First-principles data

## monoclinic CuLi$_{2}$Cl$_{4}$ (space group C2/m, no. 12)
r2SCAN results
magnetic moment per atom: 0.00 Bohr magnetons per atom

## orthorhombic BeRuGdB$_{3}$ (space group Cmmm, no. 65)
r2SCAN results
magnetic moment per atom: 1.14 Bohr magnetons per atom

## orthorhombic Pt$_{2}$NiFe$_{2}$ (space group Imm2, no. 44)
r2SCAN results
magnetic moment per atom: 1.58 Bohr magnetons per atom

## tetragonal Lu$_{2}$Ba$_{3}$O$_{5}$Cl$_{2}$ (space group I4/mmm, no. 139)
PBE results
magnetic moment per atom: 0.00 Bohr magnetons per atom

## tetragonal Li$_{2}$CN$_{2}$ (space group I4/mmm, no. 139)
HSE06 results
magnetic moment per atom: 0.00 Bohr magnetons per atom

## Ca3SnN (space group Pm-3m)
r2SCAN+rVV10 results
magnetic moment per atom: 0.09 Bohr magnetons per atom

## trigonal IrSeI (space group P3m1, no. 156)
optB86b-vdW results
magnetic moment per atom: 0.00 Bohr magnetons per atom

## rhombohedral TaTeSe (space group R3m, no. 160)
optB86b-vdW results
magnetic moment per atom: 0.00 Bohr magnetons per atom